diamond cubic elemental silicon (Fd-3m), F–Pt defect pair (F_i–Pt_Si), net spin moment: 0 μB for charge +1, 1 μB for charge 0, metastable defect configuration for charge 0 by DD-r2SCAN (remark: it has rearranged away from the named sites; such values missed their lab check) -> vertical transition energy for radiative electron capture, initial charge state +1 0.26 eV, E_opt (vertical), electron photoionization to the conduction band from charge 0 0.41 eV, vertical emission energy for radiative hole capture at charge state 0 0.74 eV, Franck-Condon photoionization energy for hole release from charge +1 0.89 eV
hexagonal lanthanum(III) oxide, substitutional Ge on the La site (GeLa), net spin moment: 1 μB for charge 0, 0 μB for charge -1, metastable defect configuration for charge 0 by DD-r2SCAN (remark: one charge is never the lowest (negative U); such values missed their lab check) -> vertical transition energy for radiative electron capture, initial charge state 0 1.72 eV, E_opt (vertical), electron photoionization to the conduction band from charge -1 4.39 eV